Q: What does HSE06 hybrid DFT give for a Zn atom (bonded to 4 O at 1.99 to 2.02 Å; 1.0 Å into the amorphous InGa3Zn2O8 from the interface) in a stack of amorphous HfO2 on amorphous InGa3Zn2O8 (remark: one small model of the interface)?
A: The ground-state intrinsic atomic orbital charge q_IAO of Zn is 1.48 e.

Task: estimate the HSE06 hybrid DFT result for a Zn atom (bonded to 4 O at 1.87 to 2.26 Å; 2.3 Å from the defect's centre; 0.8 Å into the amorphous InGa3Zn2O8 from the interface) at a Ga vacancy with added 2 H (charge -1; 2.4 Å into the amorphous InGa3Zn2O8 from the interface) in a stack of bilayer of a-Al2O3 on top of a-InGa3Zn2O8 (remark: one small model of the interface; includes a wider rearrangement of the stack).
Answer: ground-state intrinsic atomic orbital charge q_IAO of Zn 1.52 e

Task: estimate the HSE06 hybrid DFT result for a Zn atom (bonded to 4 O at 1.93 to 2.01 Å; 7.3 Å into the amorphous In3GaZn2O8 from the interface) in a stack of bilayer of a-Al2O3 on top of a-In3GaZn2O8 (remark: one small model of the interface).
Answer: ground-state intrinsic atomic orbital charge q_IAO of Zn 1.51 e